Computed values

MgIrF6 [R-3, No. 148] by r²SCAN+D3(BJ) → maximum spin magnetic moment on a single atom 0.600 μB
SrS3 [P-421m, No. 113] by vdW-DF3-opt2 → G_VRH 29.47 GPa, Young's modulus (Voigt–Reuss–Hill average) 72.80 GPa, elastic stiffness constant C11 79.44 GPa, elastic stiffness constant C12 44.62 GPa, elastic stiffness constant C13 21.22 GPa
NaCuMnSe2 [Cm, No. 8] by DFT-r2SCAN → electron effective mass m* 0.21 mₑ
BaNiIrSi2 [I-4m2, No. 119] by PET-OMat-S (machine-learned potential) → elastic stiffness constant C44 48.52 GPa, Poisson's ratio (Voigt–Reuss–Hill average) 0.242, polycrystalline longitudinal sound velocity 3.797 km/s, aggregate shear-wave velocity V_S 2.214 km/s, Debye temperature Θ_D from the average sound velocity 268.0 K
monteponite (CdO) by DFT (LDA) → density of electronic states g(E) within roughly 0.4 eV on either side of the Fermi level 0.303 states/eV per atom
InPbIO6 [P312, No. 149] by DFT-PBEsol → lowest q = 0 optical phonon frequency ν_opt (minus sign if imaginary) 74.70 cm-1, mean high-frequency relative permittivity 4.817, direction-averaged n(0) 2.195
RbCaSbI6 [P312, No. 149] by DFT (LDA) (remark: doubtful: it relaxed to a cell whose proportions differ from the given one's by over 8%) → formation energy -1.36 eV/atom
H-type La2Si2O7, uniaxial strain ∥ [010]: +1.6%, transverse dimensions constant by DFT-PBEsol → lowest q = 0 optical phonon frequency ν_opt (minus sign if imaginary) 45.48 cm-1, mean high-frequency relative permittivity 3.735, direction-averaged n(0) 1.933; vs observed: unstrained La2Si2O7 (phase not stated): refractive index = 1.762 (at 589 nm, greatest principal value)
Sc4Zr2Al2SiC [I4/mmm, No. 139], -1.2% [100] uniaxial strain by DFT-PBEsol → cell volume per atom 20.4 Å3/atom
SrMn2O8 [P-3m1, No. 164] by LAK (remark: doubtful: it includes the strain energy of another functional's geometry) → formation energy -1.58 eV/atom
V4CoNi3Si4 [Pmm2], at 8 GPa by DFT-HSE06 → density of electronic states g(E) within roughly 0.4 eV on either side of the Fermi level 0.295 states/eV per atom
Rh7Cd [Fm-3m, No. 225], lattice parameters set to Rh7In values by DFT-r2SCAN → density of electronic states g(E) within roughly 0.2 eV on either side of the Fermi level 1.143 states/eV per atom
BaCaAl4Se4Te4 [C222, No. 21], -0.75% [010] uniaxial strain by PET-OMAD-S (machine-learned potential) → E(ε) − E(0) 0.214 meV atom⁻¹, stress along the uniaxial loading direction (positive for tension) -0.302 GPa
WO2 [R3m, No. 160] by r²SCAN+D3(BJ) → a 2.821 Å, lattice parameter c 14.93 Å, mass per unit volume 10.45 g cm⁻³, nearest-neighbor distance averaged over all atoms 2.041 Å, minimum nearest-neighbour distance for W 2.041 Å; vs observed: WO2 (MoO2 type, monoclinic, P21/c): density = 10.82 g/cm³ (X-ray)
InGaAl2P2SbAs [Cm, No. 8], -2% biaxial strain parallel to (010) by DFT-PBEsol → cell volume per atom 23.5 Å3/atom
Cd2Hg2ZnTe5 [I-4m2, No. 119] by MACE-MPA-0 (machine-learned potential) → cell volume per atom 35.4 Å3/atom
Zr5Cu3 [P4/mmm, No. 123], +0.5% biaxial strain parallel to (001) by DFT-PBEsol → density of electronic states g(E) within roughly 0.2 eV on either side of the Fermi level 0.813 states/eV per atom, E(ε) − E(0) 0.415 meV atom⁻¹, average in-plane stress (tensile positive) 0.586 GPa
Sc8AsP5Se2 [Immm] by DFT-r2SCAN → formation energy -1.79 eV/atom
MgZnSeTe [R3m, No. 160] by GW (G0W0 from r²SCAN) → calculated band gap 1.96 eV
NbGe2 [I4/mmm, No. 139] by DFT-HSE06 → cell volume per atom 16.1 Å3/atom
TaCoIrNi [Pmmm] by DFT-PBEsol (remark: without LO-TO splitting) → maximum zone-center phonon frequency (no LO-TO splitting) 257 cm-1
Re2AlGaSi2 [Pmma] by PET-OMAD-S (machine-learned potential) → cell volume per atom 13.5 Å3/atom
Mg3Cd2ZnTe6 [P-4m2, No. 115], uniaxial strain ∥ [001]: +1.5%, transverse dimensions constant by DFT-r2SCAN → calculated direct band gap 1.942 eV
Ru3Co4Ag [Cm, No. 8] by DFT-PBEsol → ⟨d⟩ from the Ru site to its 12 NNs 2.633 Å
Zn2MnWO6 [P21/c, No. 14] by DFT-PBEsol → formation energy -1.71 eV/atom
SnTiCl6 [Fm-3m, No. 225] by DFT-HSE06 → calculated direct band gap 2.527 eV, median of the energy distribution of optical transitions 4.585 eV
In4Bi3Sb [I4mm, No. 107] by DFT-HSE06 → cell volume per atom 30.4 Å3/atom
V4Mn [R-3m, No. 166] by MACE-MPA-0 (machine-learned potential) → cell volume per atom 12.8 Å3/atom
Fr2PtF6 [Fm-3m, No. 225] by PET-MAD-S 1.6 (machine-learned potential) → cell volume per atom 20.7 Å3/atom
C6H10O3 [P32, No. 145], external pressure of 8 GPa by PET-OMat-S+D3(BJ) (machine-learned potential) → lowest q = 0 optical phonon frequency ν_opt (minus sign if imaginary) 65.06 cm-1
C6Cl4Se6Ru2 [C2/m, No. 12], external pressure of 2 GPa by r²SCAN+rVV10 → mass per unit volume 3.401 g cm⁻³, nearest-neighbor distance averaged over all atoms 1.857 Å, d_avg (Se site to first-shell neighbours) 1.663 Å
SiGe7 [P-4m2, No. 115], external pressure of 6 GPa by DFT-PBEsol → calculated direct band gap 0.426 eV